formula	symmetry	system	functional	remark	result	experiment
monoclinic C<sub>14</sub>H<sub>24</sub>Sn<sub>2</sub>	C2/m	-	DFT-LDA	doubtful: it includes the strain energy of another functional's geometry	E<sub>form</sub> 0.02 eV atom⁻¹	-
hexagonal La2O3	P-3m1	+3.6% shear strain between [11-20] and [1-100]	HSE06 hybrid DFT	-	computed E<sub>gap</sub> 5.26 eV	unstrained La2O3 (P-3m1): band gap 5.5 eV
rhombohedral AuRhO<sub>2</sub>	R-3m	applied [1-100]–[0001] shear of +3.6%	mBJ	-	median optical transition energy 4.349 eV	-
H3S2	P1	-	rev-vdW-DF2	doubtful	length of lattice vector a 3.954 Å	-
MgRh6Cu	C2/m	-	DFT (PBEsol)	-	mean distance between the copper site and the 12 closest atoms 2.662 Å	-
tetragonal SrMg<sub>2</sub>PbGe	I4mm	-	DFT (PBEsol)	doubtful: the average over energy may be far from the value at the Fermi level itself, and can even change the other way	DOS within ~0.4 eV of E<sub>F</sub> 0.373 states/eV per atom	-
orthorhombic Hg<sub>3</sub>TeSe<sub>2</sub>	Cmc2<sub>1</sub>	uniaxial strain ∥ [001]: -1%	GAM	-	computed E<sub>gap</sub> 0.00 eV	-
orthorhombic ordered Zr<sub>0.5</sub>Ti<sub>0.5</sub>TaV<sub>2</sub>Ge<sub>2</sub>	Pmm2	-	r2SCAN meta-GGA	-	computed E<sub>gap</sub> 0.00 eV	-